Simulation summary

| Crystal | Symmetry | System | Method | Remark | net spin moment [μB/atom] |
|---|---|---|---|---|---|
| cadmium manganese sulfide CdMnS2 | Cm | - | DFT-PBEsol | - | 0.00 |
| strontium titanium manganese oxide Sr2TiMnO6 | Fm-3m | +5.4% shear strain between [001] and [110] | DFT (LDA) | - | 0.30 |
| calcite-type FeBO3 | R-3c | +1.6% uniaxial strain along [0001] | DFT (LDA) | not the ground state | 0.98 |
| intermetallic RuCo4Ni2 | Cm | - | DFT-PBEsol | - | 1.03 |